PBEsol ΔSCF on r2SCAN geometries predicts that the Cᵢ–Mg_{Si} complex in 4H-silicon carbide (4H polytype, charge -2, on the Si site with 4 C at 1.88 to 1.89 Å and the C site with 4 Si at 1.88 to 1.90 Å, atom: Si with 5 C at 1.85 to 1.94 Å, 1.9 Å from the defect) (remark: such values missed their lab check; the frozen core may make Si's shifts 10 to 20% too large) has a Si 2p XPS chemical shift vs. the equivalent site in the defect-free crystal of -1.06 eV and a ΔE_B(Si 2p) relative to the perfect-crystal Si site average of -1.04 eV.

HSE06 ΔSCF gives a Si atom (bonded to 3 Si at 2.35 to 2.41 Å; 2.1 Å from the defect's centre; 5.1 Å into the Si from the interface) at a Si vacancy (charge -1; spin moment 1 μB; 3.8 Å into the Si from the interface) in a stack of Si₃N₄-covered Si(001) (remark: atoms' shifts narrowly missed their lab check; one small model of the interface; the mean of any spin-split line; atoms move off their sites; the frozen core made Si's shifts 12% too large in test molecules) a Si 2p binding energy shift with respect to the same atom without the defect of -1.01 eV.

PBEsol ΔSCF on HSE06 geometries predicts that a Si atom (bonded to 4 O at 1.57 to 1.73 Å; 2.1 Å from the defect's centre; 1.6 Å into the amorphous SiO2 from the interface) at an O vacancy (charge +2; 3.1 Å into the amorphous SiO2 from the interface) in a stack of all-amorphous Hf₀.₅Zr₀.₅O₂-on-SiO₂ stack (remark: atoms' shifts narrowly missed their lab check; one small model of the interface; includes a wider rearrangement of the stack; the frozen core made Si's shifts 12% too large in test molecules) has a Si 2p binding energy shift with respect to the same atom without the defect of 0.35 eV, a Si 2p initial-state shift referenced to the same atom without the defect of 0.39 eV and a final-state component of the Si 2p CLS vs. the same atom in the defect-free cell of -0.04 eV.

PBEsol ΔSCF on HSE06 geometries predicts that a Si atom (bonded to 1 H at 1.46 Å and 3 O at 1.60 to 1.62 Å; bonded to the added H; 2.7 Å into the amorphous SiO2 from the interface) at interstitial H (charge -1; 4.1 Å into the amorphous SiO2 from the interface) in a stack of interface model of monoclinic HfO₂(001) on a-SiO₂ (remark: atoms' shifts narrowly missed their lab check; one small model of the interface; the frozen core made Si's shifts 12% too large in test molecules) has an E_B − ⟨E_B⟩ for Si 2p (average taken inside the amorphous SiO₂ without the defect) of -1.19 eV, a Si 2p ΔBE (initial-state part, ref. mean BE inside a-SiO₂ without the defect) of -1.00 eV and a core-hole screening part of the silicon 2p XPS peak shift from the mean position inside the defect-free amorphous SiO₂ layer of -0.19 eV.

r2SCAN ΔSCF on HSE06 geometries predicts that a Si atom (bonded to 2 O at 1.64 to 1.68 Å, 1 C at 1.94 Å and 1 Si at 2.52 Å; 1.5 Å from the defect's centre; 0.9 Å into the amorphous SiO2 from the interface) at an O vacancy (charge 0; 2.2 Å into the amorphous SiO2 from the interface) in a stack of 4H-SiC(11-20) with an overlayer of SiO₂ (remark: atoms' shifts narrowly missed their lab check; one small model of the interface; the frozen core made Si's shifts 12% too large in test molecules; includes this model's interface dipole) has a ΔE_B(Si 2p) relative to the mean E_B inside the 4H-SiC without the defect of 1.15 eV.

PBEsol ΔSCF on r2SCAN geometries predicts that the Hᵢ–Si_{Al} complex in rhombohedral LAO (charge 0, atom: Si with 6 O at 1.72 to 1.84 Å, part of the defect) (remark: such values missed their lab check; the frozen core may make Si's shifts 10 to 20% too large) has a Si 2p binding energy minus that of silicon substituting for aluminum in charge state +1 of -0.33 eV.

r2SCAN ΔSCF on HSE06 geometries gives a Si atom (bonded to 1 H at 1.49 Å, 2 O at 1.63 Å and 1 Ge at 2.46 Å; bonded to the added H; 0.5 Å into the amorphous SiO2 from the Si0.75Ge0.25/SiO2 interface at the channel's upper face) at interstitial H (charge 0; spin moment 1 μB; 1.4 Å into the amorphous SiO2 from the Si0.75Ge0.25/SiO2 interface at the channel's upper face) in a stack of HfO₂/SiO₂ on Si₀.₇₅Ge₀.₂₅(001) pseudomorphically strained to Si (remark: atoms' shifts narrowly missed their lab check; one small model of the interface; the alloy is an ordered stand-in; the mean of any spin-split line; the frozen core made Si's shifts 12% too large in test molecules) a Si 2p binding energy shift with respect to the same atom without the defect of 0.15 eV.

HSE06 ΔSCF predicts that a Si atom (bonded to 1 O at 1.64 Å, 2 Si at 2.33 to 2.35 Å and 1 Ge at 2.39 Å; bonded to the added O; 1.0 Å into the Si0.75Ge0.25 from the interface) at a Si dangling bond (backed by two Si and one Ge, a model of the Pb1 centre) with added OH (charge 0; 0.2 Å into the amorphous SiO2 from the interface) in a stack of SiO₂ on (001)-oriented Si₀.₇₅Ge₀.₂₅ strained to match the silicon lattice (remark: atoms' shifts narrowly missed their lab check; one small model of the interface; the alloy is an ordered stand-in; the frozen core made Si's shifts 12% too large in test molecules) has a Si 2p binding energy shift with respect to the same atom without the defect of 0.69 eV.

PBEsol ΔSCF on r2SCAN geometries gives the Zn_{Ga}–Si_{In} complex in CuAu-I ordered In₀.₅Ga₀.₅As in P-4m2, #115 (In and Ga in alternate (001) planes (the real alloy is mostly random), charge 0, atom: Si with 4 As at 2.39 to 2.42 Å, part of the defect) (remark: such values missed their lab check; one k-point can split like atoms by about 0.3 eV; the frozen core may make Si's shifts 10 to 20% too large) a Si 2p binding energy minus that of silicon substituting for gallium in charge state +1 of -0.32 eV.

r2SCAN ΔSCF on HSE06 geometries gives a Si atom (bonded to 3 Si at 2.35 to 2.51 Å; 2.0 Å from the defect's centre; 6.2 Å into the Si from the interface) at a Si vacancy (charge 0; 7.7 Å into the Si from the interface) in a stack of SiO₂-covered Si(001) strained by 1.5% in biaxial compression (remark: atoms' shifts narrowly missed their lab check; one small model of the interface; the frozen core made Si's shifts 12% too large in test molecules) a ΔE_B(Si 2p) referenced to the mean E_B inside the Si without the defect of 0.12 eV.

HSE06 ΔSCF predicts that a Si atom (bonded to 4 O at 1.60 to 1.80 Å; 3.3 Å from the defect's centre; 1.6 Å into the amorphous SiO2 from the interface) at an O vacancy with added H (charge +3; 0.3 Å into the amorphous InGaZnO4 from the interface) in a stack of amorphous SiO2 on amorphous InGaZnO4 (model 2) (remark: atoms' shifts narrowly missed their lab check; one small model of the interface; includes a wider rearrangement of the stack; atoms move off their sites; the passivant doesn't stay bonded at the defect; the frozen core made Si's shifts 12% too large in test molecules) has an E_B − ⟨E_B⟩ for Si 2p (average taken inside the amorphous SiO₂ without the defect) of 1.10 eV.

PBEsol ΔSCF on HSE06 geometries predicts that a Si atom (bonded to 3 O at 1.58 to 1.71 Å and 1 N at 1.82 Å; 2.7 Å from the defect's centre; 0.9 Å into the amorphous SiO2 from the interface) at an O vacancy (charge +2; 1.4 Å into the amorphous SiO2 from the interface) in a stack of SiO2 on GaN(1-100) (remark: atoms' shifts narrowly missed their lab check; one small model of the interface; the frozen core made Si's shifts 12% too large in test molecules) has an E_B − ⟨E_B⟩ for Si 2p (average taken inside the amorphous SiO₂ without the defect) of 0.37 eV, a Si 2p ΔBE (initial-state part, ref. mean BE inside a-SiO₂ without the defect) of 1.01 eV and a core-hole screening part of the silicon 2p XPS peak shift from the mean position inside the defect-free amorphous SiO₂ layer of -0.64 eV.